Calculated properties

formula & symmetry & case & functional & remark & result & experiment \\
\hline
θ-Al2O3 & C2/m & neutral Al vacancy (6-fold site), 30-atom cell & DFT-PBE & - & mean outward shift of the defect site's first shell of neighbours 0.216 Å; largest shift of a host atom 0.368 Å & - \\
(010)-oriented Ge₅SSeTe₃ surface & Cm, no. 8 & thickness t = 8.2 Å & DFT-HSE06 & - & electron affinity 3.9 eV & - \\
silicon dioxide (SiO₂) & Cc, no. 9 & (010) face, thickness t = 8.8 Å & PBE+D3(BJ) & doubtful: it includes the strain energy of another functional's geometry & surface energy 1.8 J/m2 & SiO2 (amorphous): mean surface energy 0.259 J/m² (296 K, heat of solution) \\
InAl3O6 & R3 & neutral Al vacancy (site 2 of 3), 40-atom cell, from the pure elements & RPBE+D3 & doubtful: it includes the strain energy of another functional's geometry & formation energy 11.7 eV & - \\
In2SeS & P3m1 & sheet, 1 layer & PET-MAD-S 1.6+D3(BJ) (machine-learned potential) & - & cleavage energy 0.3 J/m2 & - \\
dicalcium nitride (Ca₂N) & R3̄m, no. 166 & (112̄0) face, thickness t = 5.3 Å & DFT (LDA) & - & density of states within about 0.2 eV of the Fermi level 0.642 states/eV per atom & - \\
LaRu2Si2 & I4/mmm & - & DFT-PBE & - & density of states within about 0.4 eV of the Fermi level 0.490 states/eV per atom & - \\
Ag & R-3m & Au substituting for Ag (site 1 of 2), 3.7% Au & DFT-r2SCAN & - & lattice constant a 2.890 Å; lattice constant c 21.51 Å; mean distance from the doped site to its 12 nearest neighbours 2.906 Å; change in volume per atom -0.157 % & - \\
(0001)-oriented Mo₃InTe₃ surface & P6₃/m, no. 176 & thickness t = 11.5 Å & DFT-PBE & - & work function 4.6 eV & - \\
MgCd2Zn2Te5 & R3m & - & DFT-r2SCAN & - & lattice constant a 4.491 Å; lattice constant c 55.40 Å; density 5.241 g/cm³; mean distance to the nearest neighbour 2.721 Å; shortest distance between two atoms 2.644 Å & - \\
TaSi₂C₃ & P3m1, no. 156 & - & DFT (LDA) & - & density of states within about 0.2 eV of the Fermi level 0.411 states/eV per atom & - \\
rhombohedral indium monoselenide & - & 2D sheet, 2 monolayers & PBE0@PBE & - & theoretical smallest direct gap 2.312 eV & bulk InSe (rhombohedral, R3m): smallest direct gap 1.35 eV \\
Ba₂ZrPbO₆ & I4/m, no. 87 & N substitutional on O (N(O)) (4-fold site), 16.7% N-doped & DFT-HSE06 & - & theoretical gap between filled and empty levels 0.865 eV; net spin moment of the cell 1 μB; largest spin moment on one atom 0.585 μB & - \\
Zr₃Ge₃N₈ & C2, no. 5 & Ga substitutional on Ge (Ga(Ge)) (site 2 of 2), 1 of 6 replaced & DFT (LDA) & - & net spin moment of the cell 0.937 μB; largest spin moment on one atom 0.070 μB & - \\
MnCu & R3̄m, no. 166 & - & DFT-PBE & not the ground state & magnetic moment 1.4 μB/atom & - \\
(111)-oriented bcc indium surface & - & thickness t = 6.6 Å & DFT (LDA) & doubtful: it includes the strain energy of another functional's geometry & surface energy 0.5 J/m2 & In (I4/mmm): mean surface energy 0.63 J/m² (generally measured just below the melting point) \\